AlPO4 (P2_1); PBEsol; shortest distance from Al to another atom 1.730 Å
AlTaO4 (aluminum tantalum oxide) (C2/m); PBEsol; shortest distance from Al to another atom 1.821 Å
theta-Al2O3; PBEsol; shortest distance from Al to another atom 1.762 Å